Simulation summary

We ran r²SCAN on Cu4Sc2YSi4 (Immm) and found that its mean interband ε″ (800–2500 nm) is 20.
We ran r²SCAN on Au2AgCuPd4 (P4/mmm) and found that its mean interband ε″ (800–2500 nm) is 30.